Mn3Fe3Sn2 in Pm | DFT-PBEsol | mean distance from Mn to its 12 nearest neighbours: 2.638 Å | mean distance from Fe to its 12 nearest neighbours: 2.638 Å